- 4H-SiC (P63mc), Cu on Si's site, 4H polytype, charge -1, spin 1, on the hexagonal site of Si, about C3v symmetry, nucleus: Si with 4 C at 1.85 to 1.90 Å, 3.06 Å from the atom with the most spin, mean of 6 alike: PBEsol on HSE06 geometries (remark: not fully relaxed; the isotropic part lacks core polarization) isotropic HFCC of ²⁹Si 1.91 MHz, anisotropic part b of the silicon-29 hyperfine interaction (where A∥ = a + 2b) -0.69 MHz
- diamond cubic Si (Fd-3m), interstitial Ti, charge +1, spin 3/2, about Td symmetry, nucleus: Si with 4 Si at 2.33 to 2.42 Å and 1 Ti at 2.47 Å, 2.47 Å from the atom with the most spin, mean of 4 alike: PBEsol on HSE06 geometries (remark: the isotropic part lacks core polarization) isotropic HFCC of ²⁹Si -4.04 MHz, anisotropic part b of the silicon-29 hyperfine interaction (where A∥ = a + 2b) -0.42 MHz
- β-Si3N4 (P63/m), Ti on Si's site next to interstitial H, charge -2, spin 1/2, about Cs symmetry, nucleus: Si with 4 N at 1.69 to 1.76 Å, 3.28 Å from the atom with the most spin, mean of 2 alike: HSE06 (remark: the isotropic part lacks core polarization) isotropic HFCC of ²⁹Si -28.2 MHz, anisotropic part b of the silicon-29 hyperfine interaction (where A∥ = a + 2b) -1.21 MHz
- sinoite (Si<sub>2</sub>N<sub>2</sub>O), vacancy–H complex (V<sub>Si</sub>–H<sub>i</sub>), charge -2, spin 1/2, about C1 symmetry, nucleus: Si with 3 N at 1.63 to 1.77 Å and 1 O at 1.67 Å, 4.58 Å from the atom with the most spin: HSE06 (remark: the isotropic part lacks core polarization) isotropic HFCC of ²⁹Si -6.88 MHz, anisotropic part b of the silicon-29 hyperfine interaction (where A∥ = a + 2b) -0.85 MHz
- α-quartz SiO<sub>2</sub>, N interstitial (N<sub>i</sub>), charge 0, spin 1/2, about C1 symmetry, nucleus: Si with 4 O at 1.61 Å, 3.73 Å from the atom with the most spin: DD-PBE0 on HSE06 geometries (remark: the isotropic part lacks core polarization) isotropic HFCC of ²⁹Si -0.85 MHz, anisotropic part b of the silicon-29 hyperfine interaction (where A∥ = a + 2b) -0.27 MHz
- zinc-blende SiGe (F-43m), interstitial C, an ordered alloy, charge +1, spin 1/2, about C2v symmetry, nucleus: Si with 4 Ge at 2.33 to 2.41 Å, 3.49 Å from the atom with the most spin, mean of 2 alike: DD-PBE0 on HSE06 geometries (remark: sensitive to the k-mesh; rough, as it's sensitive to the k-mesh; the isotropic part lacks core polarization) isotropic HFCC of ²⁹Si -30.9 MHz, anisotropic part b of the silicon-29 hyperfine interaction (where A∥ = a + 2b) -3.52 MHz
- zircon-type HfSiO<sub>4</sub>, N–H complex (N<sub>O</sub>–H<sub>i</sub>), charge -1, spin 1/2, about C1 symmetry, nucleus: Si with 4 O at 1.61 to 1.63 Å, 3.68 Å from the atom with the most spin: HSE06 (remark: this charge is never the stable one; the isotropic part lacks core polarization) isotropic HFCC of ²⁹Si -1.56 MHz, anisotropic part b of the silicon-29 hyperfine interaction (where A∥ = a + 2b) -1.13 MHz